Calculations on Pb_Ir (site 2 of 2) in Ir3Fe (space group P4/mmm) (1 out of 24) with MACE-MPA-0 (machine-learned potential) yield a substitution energy of 2.26 eV.

Calculations on As_P in CoTa4P (space group I422) (1 out of 4) with r2SCAN yield a substitution energy of 1.17 eV.

Calculations on Cd_Zn in ZnIrMg6 (space group I4/mmm) (1 out of 9) with r2SCAN yield a substitution energy of 0.15 eV.

Calculations on Cu substituting for Ni (12-fold site) in ZrNi12 (space group C2/m) (1 in 24) with PBEsol (remark: doubtful: it relaxed to a cell whose proportions differ from the given one's by over 8%) yield a substitution energy of 0.13 eV.

With r2SCAN, we obtain for Ag substituting for Mg in Ba2MgH6 (space group Fm-3m) (1 in 8) a substitution energy of 2.73 eV.

With r2SCAN, we obtain for Pd_Ni in rhombohedral Ni3C (1 out of 24) a substitution energy of 0.49 eV.

Calculations on Ga_Mn in MnTe2 (space group P-3m1) (1 out of 9) with MS-B86bl (remark: doubtful: it includes the strain energy of another functional's geometry) yield a substitution energy of 0.91 eV.

With PBEsol, we obtain for Sc_Ca in lime (CaO) (1 out of 16) (remark: doubtful) a substitution energy of 0.40 eV.

Calculations on Zr_Hf in InMn4Hf (space group F-43m) (1 out of 4) with r2SCAN yield a substitution energy of -0.25 eV.

With r2SCAN, we obtain for Hf_Zr in GaNiZr (space group P-62m) (1 out of 9) a substitution energy of 0.07 eV.

Calculations on Zr substituting for Al in PdAl2 (space group Fm-3m) (1 in 16) with r2SCAN-L yield a substitution energy of 0.75 eV.

Calculations on O_C in Nb4TiC4 (space group I4/m) (1 out of 16) with r2SCAN+D3(BJ)-ATM yield a substitution energy of -2.13 eV.

Calculations on Mn_Pd in ZnCu6Pd (space group P-6m2) (1 out of 6) with PET-OMat-S (machine-learned potential) yield a substitution energy of 0.66 eV.

With AM05, we obtain for P_O (next to 2 Mg and 4 Zn) in ZnMg2O3 (space group I4/mmm) (1 out of 15) (remark: doubtful: it includes the strain energy of another functional's geometry) a substitution energy of 7.03 eV.

With LDA, we obtain for Re_W (site 1 of 3) in MoW3Ta3 (space group Cm) (1 out of 12) (remark: doubtful: it includes the strain energy of another functional's geometry) a substitution energy of -0.30 eV.

With PBEsol, we obtain for Hg_Cu (site 2 of 3) in AlGaCu2O4 (space group Imm2) (1 out of 8) a substitution energy of 1.79 eV.

Calculations on Na_V in palmierite-type V2Sr3O8 (1 out of 4) with PBEsol (remark: doubtful: two programs disagree under PBEsol) yield a substitution energy of 12.69 eV.

With GAM, we obtain for Zn substituting for Cd in CdAlSbTe (space group R3m) (1 in 7) a substitution energy of 0.06 eV.

Calculations on Ga_Al in AlIn5 (space group Fmmm) (1 out of 4) with r2SCAN yield a substitution energy of -0.18 eV.

With PET-OMAD-S (machine-learned potential), we obtain for Cd_Ta in Pd2Ta (space group Immm) (1 out of 9) a substitution energy of 0.99 eV.

With LDA, we obtain for P_N in TiZrN (space group Pmmn) (1 out of 8) (remark: doubtful: it includes the strain energy of another functional's geometry) a substitution energy of 3.31 eV.

With r2SCAN, we obtain for Ag_Pd (13-fold site) in BiPd2 (space group P-62m) (1 out of 18) a substitution energy of 0.55 eV.

With vdW-DF2, we obtain for Cd substituting for Mg (site 3 of 3) in Ba2Mg4Sn3Ge (space group C222) (1 in 12) (remark: doubtful: it includes the strain energy of another functional's geometry) a substitution energy of 0.28 eV.

Calculations on Sb_Cu in Cu3SrO4 (space group Pm-3n) (1 out of 12) with optB88-vdW (remark: doubtful: it includes the strain energy of another functional's geometry) yield a substitution energy of -0.57 eV.

With r2SCAN, we obtain for Ge substituting for V in D022 VAl3 (space group I4/mmm) (1 in 9) a substitution energy of 3.71 eV.

Calculations on Fe_Al (11-fold site) in delta-Ni2Al3 (1 out of 18) with PBEsol yield a substitution energy of 1.84 eV.

Calculations on Ir substituting for Co in TaCoCuAl (space group P4mm) (1 in 8) with r2SCAN yield a substitution energy of -1.02 eV.

With r2SCAN+rVV10, we obtain for Ru_Cu in tetragonal spinel GeCu2O4 (1 out of 8) (remark: doubtful: it includes the strain energy of another functional's geometry) a substitution energy of 1.44 eV.

Calculations on F_O (next to 3 Ir) in Ir3MoO8 (space group R-3) (1 out of 16) with r2SCAN yield a substitution energy of 0.06 eV.

Calculations on Zr_Ta (site 2 of 2) in MoWTa2O11 (space group R3m) (1 out of 4) with LDA (remark: doubtful: it includes the strain energy of another functional's geometry) yield a substitution energy of 1.26 eV.

With AM05, we obtain for Zn substituting for Cu (next to 8 Al and 2 Ru) in RuIrCu2Al8 (space group P422) (1 in 8) (remark: doubtful: it includes the strain energy of another functional's geometry) a substitution energy of 0.38 eV.

Calculations on Sb_Si in Zr2Ge3SiN8 (space group R3m) (1 out of 4) with LDA (remark: doubtful: it includes the strain energy of another functional's geometry) yield a substitution energy of 3.82 eV.